At the r²SCAN level, La2W2C3 (space group #12) shows an average distance from the W site to its 4 nearest neighbors of 2.102 Å.